Ag2K5Se2Cl3 (space group I4/mmm), start: r²SCAN; G0W0@r2SCAN; lowest direct Eg^QP (G0W0 from r2SCAN): 2.28 eV; minimum direct gap minus fundamental gap from G0W0 on top of r2SCAN: 0.00 eV
Yb2LaNaO4 (space group I4/mmm); r2SCAN+rVV10; total magnetic moment per atom: 0.00 μ_B/atom
MnNiAc2O6 (space group I4/mmm); r2SCAN+U; total magnetic moment per atom: 0.00 μ_B/atom
Sr2Mn2BiAs3 (space group Imm2); r2SCAN+rVV10; crystallographic density Dx: 6.08 g cm⁻³; E_coh per atom: 3.71 eV atom⁻¹
Si7P3H13 (space group R3m); r2SCAN; crystallographic density Dx: 1.23 g cm⁻³; decomposition energy ΔEd (compound minus competing phases): 24 meV/atom; E_coh per atom: 3.21 eV atom⁻¹
Rb2Ba2BiI3 (space group R-3m); HSE06; calculated direct band gap: 1.76 eV
RuThP (space group P63/mmc); PBEsol; crystallographic density Dx: 10.57 g cm⁻³; total DOS at the Fermi energy: 1.03 per eV per atom
ZrB (space group Pbam); PBE; total magnetic moment per atom: 0.00 μ_B/atom
MnSb2F12 (space group P-1); PBE; total magnetic moment per atom: 0.00 μ_B/atom
IrLiK2O6 (space group Fm-3m); r2SCAN; crystallographic density Dx: 4.87 g cm⁻³; E_coh per atom: 3.89 eV atom⁻¹
Co5Na3O8 (space group R-3m); r2SCAN+U; enthalpy of formation: -1.44 eV atom⁻¹
SnTh3Se7 (space group Pm); r2SCAN+rVV10; total magnetic moment per atom: 0.00 μ_B/atom
BaPb2F6 (space group I4/mmm); r2SCAN; B0: 71 GPa
AuTbSi (space group P63/mmc); PBE; enthalpy of formation: -0.83 eV atom⁻¹
LaCs3Sb2 (space group Ibam); r2SCAN+rVV10; average volume per atom: 51.9 A^3/atom
WIF2 (space group Cmcm); r2SCAN+U+rVV10; maximum local magnetic moment: 1.47 μB; magnetic polarization J: 0.00 T; lowest energy among non-FM spin configurations, referenced to FM: -81 meV per magnetic atom
MgBa2Ge2 (space group P4/mbm); PBE; average volume per atom: 31.4 A^3/atom
Na2SnS3 (space group C2/m); HSEsol; calculated energy gap: 2.63 eV
NaLi3Cr3F12 (space group Pnnn); r2SCAN+U; crystallographic density Dx: 3.41 g cm⁻³; decomposition energy ΔEd (compound minus competing phases): 56 meV/atom
PtLi2Sb (space group F-43m); r2SCAN; B0: 89 GPa
La3CO2I3 (space group P-1); r2SCAN+rVV10; enthalpy of formation: -2.40 eV atom⁻¹
Hg2O (space group C2/c); HSE06; calculated energy gap: 1.10 eV
Sn3La2Sr3 (space group P63/mcm); r2SCAN; total magnetic moment per atom: 0.00 μ_B/atom
WSe3 (space group Ama2); r2SCAN+rVV10; enthalpy of formation: -0.07 eV atom⁻¹